First-principles data

Crystal	System	Functional	Remark	ΔE_elec of the product complex vs. separated reactants [kJ mol⁻¹]
the aqueous cleavage of the Si-N bond of Si(OSiH3)3-NHSiH3 (a cluster model of silicon oxynitride) by OH⁻	3 further explicit waters, etchant at 1 mol/L, associative path	ωB97M-V/SMD//B3LYP-D4	this method missed its lab check	-112.7
reaction of NH3 with Ti(OH)3–OTi(OH)3 (model compound for TiO2) that cleaves the Ti–O linkage in aqueous solution	3 added explicit waters, c(etchant) = 1 mol/L, via initial addition of the new group to the metal	ωB97M-V/SMD//B3LYP-D4	this method missed its lab check; includes the metal's uptake of water; the metal may hold too few waters; forms with a further bridge, which can be much lower, were left out	-52.7
the aqueous cleavage of the Sn-O bond of Sn(OH)3-OSn(OH)2CH3 (a cluster model of a tin-oxo resist) by HF with H3O⁺	3 further explicit waters, etchant at 1 mol/L, its parts already together, a path on which the metal first binds the new group	ωB97M-V/SMD//B3LYP-D4	this method missed its lab check; includes the metal's uptake of water; the metal may hold too few waters; forms with a further bridge, which can be much lower, were left out	-172.0
aqueous cleavage of the Si-N bond of SiCl(OH)2-NHSiH3 (a cluster model of nitride with leftover Cl) by water (helped by H3PO4)	3 extra explicit H2O, [etchant] = 1 M, associative pathway	ωB97M-V/SMD//B3LYP-D4	this method missed its lab check	-93.5
aqueous reaction Si(NH2)2NH(SiH2NH)2 (ring cluster model of silicon nitride) + H3O⁺ with acid hydrolysis of the Si–N bond at Si(NH2)2-NH	3 extra explicit H2O, [etchant] = 1 M, associative pathway	ωB97M-V/SMD//B3LYP-D4	this method missed its lab check	-202.1
the aqueous cleavage of the In-P bond of In(OH)2(H2O)-PH2 (a cluster model of InP) by HF2⁻	3 further explicit waters, etchant at 1 mol/L, a path on which the metal first binds the new group	ωB97M-V/SMD//B3LYP-D4	this method missed its lab check; includes the metal's uptake of water; the metal may hold too few waters	-70.9
aqueous cleavage of the Si-O bond of Si(OPO(OH)2)(OSiH3)2-OSiH3 (a cluster model of SiO2) by HF with H3O⁺	1 M pre-complexed etchant, +3 explicit H2O, associative route	ωB97M-V/SMD//B3LYP-D4	this method missed its lab check	-71.8
aqueous-phase Si–O bond scission by HF + H3O⁺ in the SiO2 model cluster Si(OSiH3)2Cl-OSiH3	1 M pre-complexed etchant, +3 explicit H2O, associative route	ωB97M-V/SMD//B3LYP-D4	this method missed its lab check	-43.8